Simulation summary

At the DFT (r2SCAN) level, an O atom (bonded to 1 In, 1 Ga and 1 Zn; 2.70 Å from the defect) at an O vacancy holding one H (charge +1; as H on metal; the missing O was bonded to 1 In and 2 Ga; nearest metals In at 2.0 Å, Ga at 2.7 Å, Ga at 2.9 Å, Zn at 3.2 Å and Zn at 3.3 Å) in low-density amorphous InGaZnO4 (4.75 g/cm³) (remark: such values missed their lab check; a learned potential made the glass; includes a lasting rearrangement of the glass) shows a ¹⁷O C_Q of 5.50 MHz and an electric-field-gradient (EFG) asymmetry η of 0.23.